Simulation summary

r²SCAN+U+rVV10 gives Mn2Br3Cl (C2/m, #12) an exfoliation energy of 12.0 meV/Å², an exfoliation energy of 50 meV/atom, a layer ionisation energy of 6.87 eV and a layer electron affinity of 3.33 eV.

DD-RSH-CAM predicts that C replacing Zr in polar orthorhombic ZrO2 has a zero phonon line (electron capture at charge +1) of 4.74 eV, a relaxation energy (electron capture at charge +1) of 1.47 eV, a mean phonon energy (electron capture at charge +1) of 57 meV, a lower bound on the Huang Rhys factor (electron capture at charge +1) of 25.6, a classical barrier to nonradiative capture (electron capture at charge +1) of 1.83 eV and an emission peak if radiative (electron capture at charge +1) of 3.28 eV.

r²SCAN with HSE06 band edges predicts that F replacing S in Cu2GaBS4 (I-4, #82) (remark: further charges may be stable) has a transition level above valence band (+1/-1) of 1.30 eV and a transition level below conduction band (+1/-1) of 1.78 eV.

r²SCAN+rVV10 with HSE06 band edges predicts that Te on the W site in 2H-WTe2 (P63/mmc, #194) has a transition level above valence band (+2/+1) of 0.10 eV, a transition level below conduction band (+2/+1) of 1.15 eV, a transition level above valence band (+1/0) of 0.30 eV, a transition level below conduction band (+1/0) of 0.94 eV, a transition level above valence band (0/-1) of 0.75 eV and a transition level below conduction band (0/-1) of 0.49 eV.

hybrid DFT (HSE06) gives a (001)-oriented surface of Ca2Co3O8 (P-1, #2) (Ca-terminated, with 4 O beneath, from the bulk band edges) an ionization potential of 3.77 eV.

DFT (r2SCAN) predicts that the (010) surface of olivine-type CaYGaO4 (Pnma) (ending in half a plane of Ca over O) has a filled surface states above valence top of 0.65 eV, an empty surface states below conduction bottom of 0.28 eV and a tensile surface stress averaged over directions of 0.9 N/m.

r²SCAN+rVV10 predicts that C6H5Ag2BrO5S (P21/c) has a nearest neighbours (Ag–O) of 2.19 Å and a nearest neighbours (Ag–C) of 2.42 Å.

hybrid DFT (HSE06) gives interstitial Co in ceria (CeO2) (remark: further charges may be stable) an emission width at 300 K (electron capture at charge +3) of 0.68 eV.